- Si(001)-2×1 surface without adsorbates, band of the Ge-H stretch of GeH bonded to three Si (one mode per cell) at the reacting site after the step SiH4(g) → SiH3* + H* (at neighbouring atoms of two dimers in one row (bare Ge and bare Ge)), cell covering 2.4 square nanometres: DFT-PBEsol (remark: not checked against measurements; the product may have lower forms) surface-normal component of the infrared intensity per cell 15 km/mol
- gas-phase reaction In(OH)3 → In(OH)2 + OH: a collision-limit estimate on r²SCAN-D4//PBE0-D3(BJ) (remark: not checked against measurements) maximum possible log10 k∞ at 200 °C, k∞ in s⁻¹ -17.9, maximum possible log10 k∞ at 300 °C, k∞ in s⁻¹ -11.7, maximum possible log10 k∞ at 400 °C, k∞ in s⁻¹ -7.3
- monoclinic InGaZnO4 (indium gallium zinc oxide) in P2/m, H-vacancy pair (H_i–Vac_In), Ga and Zn ordered in rows, charge -1, spin 1/2, on the In site with 6 O at a mean 2.19 Å, about Cs symmetry, nucleus: Ga with 5 O at 1.87 to 2.20 Å, 4.63 Å from the atom with the most spin, mean of 2 alike: r²SCAN on HSE06 geometries e²qQ/h for ⁶⁹Ga -7.85 MHz, Voronoi spin population of the atom 0.000 electrons
- extra O atom at an interstitial site in an m-HfO2(010) stack between TiN(001) electrodes that already holds 7.5 more O per nm², interface 2, outermost electrode plane, sheet density 9.4×10¹³ cm⁻²: DFT (r2SCAN) (remark: one site in one model; the defect moves or rebonds away from this site) shortest bond length of the O atom, to Ti 1.98 Å, Bader effective charge of the O atom (negative = electrons gained) -1.29 e
- bare NiAl (110) substrate, N atom (bonded to O, and to 2 Ni and Al of the surface) of intact adsorbed NO, surface coverage 1.08 nm⁻²: RPBE ΔSCF on r²SCAN+rVV10 geometries (remark: not checked against measurements) N 1s CLS relative to N coordinated to 3 H in an isolated NH3 molecule, with the pre-adsorption surface work function added -2.37 eV
- zinc-blende gallium monophosphide, Al at an interstitial site: DFT (r2SCAN) nearest-neighbour distance dNN of Al (neighbour: P), charge +3 2.34 Å, nearest-neighbour distance dNN of Al (neighbour: P), charge -1 2.31 Å
- splitting of chemisorbed Ta(CH3)2Cl2 into adsorbed Ta(CH3)2Cl and a chlorine adatom on Si-terminated TaSi2(10-12): harmonic transition-state theory on r²SCAN+rVV10//rev-vdW-DF2 (remark: the same calculation in rev-vdW-DF2 missed its lab check on barriers; the surface itself rearranges) log10 of the forward rate constant in s⁻¹ at 200 °C 6.6, log10 of the forward rate constant in s⁻¹ at 300 °C 7.6, log10 of the forward rate constant in s⁻¹ at 400 °C 8.3, log10(k_rev/s⁻¹) at 300 °C, per site at unit coverages 0.4
- C diffusion into the Ir(111) surface, 1.7 C atoms/nm², from the lowest-energy site within 2.15 Å below the surface to the lowest-energy site at a depth of 2.15–4.3 Å: rev-vdW-DF2 + harmonic transition-state theory log₁₀(k/s⁻¹) at 200 °C -19.1, log₁₀(k/s⁻¹) at 300 °C -13.5, log₁₀(k/s⁻¹) at 400 °C -9.6
- tBuNH2 adsorbed on amorphous HfO2 with 6.7 OH per nm², molecular adsorbate, areal density 0.84 nm⁻²: RPBE-D3//r²SCAN+rVV10 (remark: not checked against measurements; one small patch, and a learned potential made the glass) ΔE_ads (negative means binding) -1.26 eV
- Nb(Hf) substitutional point defect at the 180° domain wall with (010) wall plane in FE orthorhombic Pca2_1 HfO2, tetragonal order reversed and polar layers in registry across the DW (local Pbca structure), defect charge +1, site (0, 0, 0) of the nonpolar reference cell, 1 defect/53 Å² of DW, DW propagation by O displacement across the cation plane: HSE06 on r²SCAN+rVV10 geometries (remark: not checked against measurements) clean-wall barrier for an equal wall area 0.930 eV
- P42/nmc HfO2 containing 12.5 cation% Y, 6.25 cation% Si and compensating vacancies on 3.12% of O sites, no applied stress, one SQS realization with cell contents Hf26Y4Si2O62: r²SCAN+rVV10 (remark: not checked against measurements) min(apc, bpc, cpc) 5.085 Å, intermediate edge length of the pseudocubic cell 5.114 Å, longest edge of the pseudocubic cell 5.122 Å
- gaseous TiEtCl3⁻, doublet, anion of: trichloro(ethyl)titanium: ωB97X-D3(BJ) charge on the Ti atom from Hirshfeld population analysis (HPA) 0.29 e, q_Hirshfeld(Et) -0.29 e, minimum Hirshfeld charge on a single Cl atom -0.34 e, highest net charge on an individual chlorine atom from Hirshfeld population analysis -0.32 e, Hirshfeld Nα − Nβ for the Ti atom 0.91, spin population (Hirshfeld) of the ethyl fragment 0.01
- Cu(111) (A1)/PdSi(010) (MnP prototype) heterojunction, listed bottom to top, common cell with 24:4 surface unit cells, peak strain 1.4%, successive crystals' close-packed directions rotated 5°: DFT (r2SCAN) (remark: an idealized interface) interlayer spacing between the lower Cu and the upper PdSi 2.11 Å, closest Cu–Si contact across the lower Cu/upper PdSi interface 2.25 Å, closest Cu–Pd contact across the lower Cu/upper PdSi interface 2.47 Å
- complex-formation step [Au(H2O)2]⁺ + C3H3N2⁻ → [Au(C3H4N2)(OH)] + H2O in aqueous medium, ligand, in any protonation state: pyrazole: ωB97M-V/SMD//B3LYP-D4 with no outer waters (remark: this method missed its lab check; the method's mean absolute error on like measurements is 8.1 log units) common logarithm of the equilibrium binding constant at 25 °C 26.3, ΔG°_rxn(25 °C) -150.2 kJ/mol
- TiO2:Al (rutile, 2 Al_Ti + 1 V_O in 16 f.u.), lowest arrangement found, (101) film strained 50% of the way to the lattice of IrO2, space group Cm, the ideal rutile cell's axes, single domain at 0 K and fixed strain: DFT (LDA) (remark: the same calculation in r2SCAN+rVV10 missed its lab check; the rutile cell can't hold a distortion that may lower it; functionals give different space groups; for one orientation of the dopants; the cell is polar, so this may be a frozen ferroelectric's response; undoped rutile TiO2 comes out much too soft) large-signal εr (E ⊥ film plane, ±1 MV/cm) 171, induced OOP polarization at 1 MV/cm (dielectrically stiffer sense) 14.85 μC cm⁻², electrostatic energy density stored at 1 MV/cm in the dielectrically stiffer direction along the film normal 6.01 J/cm³
- AlMe2Cl adsorbed on chlorinated α-Al2O3(0001), with 5.1 terminal Cl and 5.1 bridging OH per nm², molecular adsorbate, areal density 0.73 nm⁻²: HSE06-D3//r²SCAN+rVV10 (remark: not checked against measurements; counts from the monomer, though the vapour can be largely dimers) ΔE_ads (negative means binding) -0.91 eV
- the asymmetric 52.2° grain boundary (3 -4 0)/(2 -11 10) (Σ75) in CsCl-type OsAl: DFT (r2SCAN) (remark: not checked against measurements) grain boundary energy per unit area 1.62 J m-2
- orthorhombic Si2N2O (disilicon dinitride oxide) in Cmc21, silicon–oxygen divacancy (Vac_Si–Vac_O), charge -1, spin 1/2, about C1 symmetry, nucleus: Si with 1 O at 1.64 Å and 3 N at 1.69 to 1.76 Å, 1.69 Å from the atom with the most spin: DD-PBE0 on HSE06 geometries Voronoi spin population of the atom 0.007 electrons
- 2H-WS2 (P63/mmc) with Cl on 6.25% of the S sites (2.3×10²¹ cm⁻³), bulk layered crystal, periodic array of neutral dopants, at the undoped r2SCAN+rVV10 lattice, no spin-orbit coupling: HSE06 on r²SCAN+rVV10 geometries (remark: this method missed its lab check) electron optical mass (pristine host, rigid-band model, same carrier concentration) 0.595 mₑ, unscreened plasma energy Ep for an equal density of conduction electrons in the frozen band structure of the undoped crystal 2.31 eV
- half-Heusler ZnNiSb, crystal structure from r2SCAN: DFT (r2SCAN) average carrier speed at the Fermi level 9.21 ×10⁵ m/s
- gas-phase reaction InF(OH)2 → InF(OH) + OH: r²SCAN-D4//PBE0-D3(BJ) (remark: not checked against measurements) bond dissociation enthalpy at 298 K 324.6 kJ/mol
- rutile TiO2 with 5 Sn for Ti in 8 formula units, one quasi-random cell, stress-free, space group Imm2, the ideal rutile cell's axes a ≤ b, single domain at 0 K and fixed strain: r²SCAN+rVV10 with PBEsol's Born charges and ε∞ (remark: this method missed its lab check; seems to include a switch that may be irreversible; the cell is polar, so this may be a frozen ferroelectric's response; undoped rutile TiO2 comes out much too soft) dielectric constant along b between fields of ±1 MV/cm 99.2, polarisation response to a 1 MV/cm field along b, in the less polarisable sense 2.60 μC cm⁻², charged energy density for a b-axis field of 1 MV/cm with the dielectrically stiffer polarity 1.26 J/cm³, induced dipole moment per unit volume at 1 MV/cm along the dielectrically softer sense of b 14.79 μC cm⁻², stored energy density at 1 MV/cm along the b axis for the softer field polarity 1.26 J/cm³
- a regular O atom near the interface of amorphous Al2O3 on ZnO(11-20), 2.3 Å into the amorphous Al2O3 from interface 2, total charge +1, reaction: O-H → H on another O, sought towards the channel's middle: HISS + transition-state theory with a kT/h prefactor (remark: one path at one site in one model; an end point may not be fully relaxed; not checked against measurements) common logarithm of the forward rate coefficient in s⁻¹, with zero-point correction, at 125 °C 7.2, common logarithm of the forward rate coefficient in s⁻¹, with zero-point correction, at 400 °C 9.7, log10 of the reverse-reaction rate per second with zero-point vibrational energy correction, 125 °C 6.1, log10 of the reverse-reaction rate per second with zero-point vibrational energy correction, 400 °C 9.1
- isolated neutral Rh–Cs atom pair, lowest-energy state found, with respect to the isolated atoms: scalar-relativistic LDA (remark: not checked against measurements) energy relative to the separated atoms at R = 0.35 Å 9097.7 eV, energy relative to the separated atoms at R = 0.4 Å 6299.4 eV, energy relative to the separated atoms at R = 0.45 Å 4554.4 eV, energy relative to the separated atoms at R = 0.5 Å 3375.1 eV, energy relative to the separated atoms at R = 0.6 Å 1908.3 eV, energy relative to the separated atoms at R = 0.7 Å 1101.7 eV